DFT results

harmonic transition-state theory on optB88-vdW//rev-vdW-DF2 gives the reaction Ti(HCl)(NH)* → Ti(NH)* + HCl* on N/Ti-terminated TiN(100) (remark: the same calculation in rev-vdW-DF2 missed its lab check on barriers; freeing the products takes more than this barrier; only an estimate, as no saddle converged; a reactant or product has no intact minimum; further bonds break past the saddle) a decadic logarithm of the forward rate coefficient in s⁻¹ at 200 °C of 9.1, a decadic logarithm of the forward rate coefficient in s⁻¹ at 300 °C of 9.8 and a decadic logarithm of the forward rate coefficient in s⁻¹ at 400 °C of 10.3.

harmonic transition-state theory on rev-vdW-DF2 gives the surface reaction CH3C(CH2)NCHC* → CH2C(CH2)NCHC* + H* on the Ni-terminated δ-Ni2Si(100) surface (axes b < a < c) (remark: this method missed its lab check on barriers; the surface itself rearranges) a decadic logarithm of the forward rate coefficient in s⁻¹ at 200 °C of 4.8, a decadic logarithm of the forward rate coefficient in s⁻¹ at 300 °C of 6.2, a decadic logarithm of the forward rate coefficient in s⁻¹ at 400 °C of 7.2 and a log10 k_b (s⁻¹ per site, unit coverages) at 300 °C of 8.2.

harmonic transition-state theory on r2SCAN+rVV10//rev-vdW-DF2 predicts that NH3* dissociation to NH2* + H* on the HfN(100) surface exposing both Hf and N (remark: the same calculation in rev-vdW-DF2 missed its lab check on barriers; the program warned about an electronic state) has a decadic logarithm of the forward rate coefficient in s⁻¹ at 200 °C of 3.0, a decadic logarithm of the forward rate coefficient in s⁻¹ at 300 °C of 4.5, a decadic logarithm of the forward rate coefficient in s⁻¹ at 400 °C of 5.6, a log10 k_b (s⁻¹ per site, unit coverages) at 300 °C of -2.1 and a log10 of the reaction probability per gas-surface collision at 300 °C of -0.9.

harmonic transition-state theory on rev-vdW-DF2 gives the surface reaction AlH3F* + TaF4* ⟶ TaHF4* + AlH2F* on the Al-terminated Al3Ta(110) slab (remark: this method missed its lab check on barriers; the saddle is mainly another motion than the bond's breaking) a log10 k_fwd (s⁻¹ per site, unit coverages) at 200 °C of 9.7, a log10 k_fwd (s⁻¹ per site, unit coverages) at 300 °C of 10.3, a log10 k_fwd (s⁻¹ per site, unit coverages) at 400 °C of 10.8 and a log10 k_b (s⁻¹ per site, unit coverages) at 300 °C of 8.9.